First-principles data

With HSE06 on r2SCAN geometries, we obtain for an O atom (bonded to 1 In, 1 Ga and 2 Zn at 1.91 to 2.25 Å) in amorphous In-Ga-Zn oxide (In:Ga:Zn = 1:2:1) (defect-free, quenched sample 1) (remark: such values missed their lab check; a learned potential made the glass) a ¹⁷O quadrupole coupling constant (C_Q) of 2.07 MHz.
Calculations on an O atom (bonded to 1 Ga and 2 Zn at 1.84 to 1.98 Å) in amorphous Ga-Zn mixed oxide with a molar Ga-to-Zn ratio of 1:5 (quenched, defect-free, sample ID 2) with DFT (r2SCAN) (remark: such values missed their lab check; a learned potential made the glass) yield a ¹⁷O quadrupole coupling constant (C_Q) of 4.10 MHz and an asymmetry ηQ of the quadrupole coupling tensor of 0.57.
With LAK on r2SCAN geometries, we obtain for an O atom (bonded to 1 In, 1 Ga and 1 Zn; to 1 In and 2 Ga without the defect; 3.98 Å from the defect) at an O vacancy (charge +2; the missing O was bonded to 1 Ga and 2 Zn; nearest metals Zn at 2.2 Å, Ga at 2.5 Å, Zn at 2.8 Å, Ga at 3.1 Å and Ga at 3.5 Å) in amorphous InGaZnO4 (remark: such values missed their lab check; a learned potential made the glass) a ¹⁷O quadrupole coupling constant (C_Q) of 4.84 MHz.
With HSE06 on r2SCAN geometries, we obtain for an O atom (bonded to 2 In and 1 Ga; 3.20 Å from the defect) at an O vacancy (charge 0; the missing O was bonded to 2 In and 1 Zn; nearest metals In at 2.0 Å, Zn at 2.1 Å, In at 2.6 Å, In at 2.7 Å and Ga at 3.4 Å) in a-In–Ga–Zn–O with cation ratio In:Ga:Zn = 3:1:1 (remark: such values missed their lab check; a learned potential made the glass; it may ionize in a larger cell) a ¹⁷O quadrupole coupling constant (C_Q) of 5.14 MHz.
Calculations on an O atom (bonded to 4 In; 3.23 Å from the defect) at interstitial H (charge -1; as H on metal; nearest metals In at 1.9 Å, In at 1.9 Å, Ga at 2.5 Å, Ga at 2.6 Å and In at 3.2 Å) in amorphous In-Ga oxide (In:Ga = 2:1) with HSE06 on r2SCAN geometries (remark: such values missed their lab check; a learned potential made the glass; usually not the lowest form at this charge; includes a lasting rearrangement of the glass) yield a ¹⁷O quadrupole coupling constant (C_Q) of 2.38 MHz.
Calculations on an O atom (bonded to 1 In, 1 Ga and 1 Zn at 1.84 to 2.22 Å) in a-In–Ga–Zn–O with cation ratio In:Ga:Zn = 4:2:3 (quenched, defect-free, sample ID 1) with LAK on r2SCAN geometries (remark: such values missed their lab check; a learned potential made the glass) yield a ¹⁷O quadrupole coupling constant (C_Q) of 5.49 MHz.
Calculations on an O atom (bonded to 2 Ga and 1 Zn; 2.56 Å from the defect) at an O vacancy holding two H (charge 0; as two H on metals; the missing O was bonded to 2 Ga and 2 Zn; nearest metals Zn at 1.8 Å, Ga at 2.0 Å, Ga at 2.1 Å, Zn at 2.3 Å and Ga at 3.3 Å) in amorphous Ga-Zn oxide (Ga:Zn = 5:1) with HSE06 on r2SCAN geometries (remark: such values missed their lab check; a learned potential made the glass) yield a ¹⁷O quadrupole coupling constant (C_Q) of 3.17 MHz.
Calculations on an O atom (bonded to 2 Ga and 1 Zn; 3.36 Å from the defect) at interstitial H (charge +1; as a hydroxyl; nearest metals Zn at 2.5 Å, In at 2.5 Å, Zn at 2.7 Å, In at 2.8 Å and Ga at 3.5 Å) in a-In–Ga–Zn–O with cation ratio In:Ga:Zn = 3:1:2 with DFT (r2SCAN) (remark: such values missed their lab check; a learned potential made the glass; includes a lasting rearrangement of the glass) yield a ¹⁷O quadrupole coupling constant (C_Q) of 3.09 MHz and an asymmetry ηQ of the quadrupole coupling tensor of 0.36.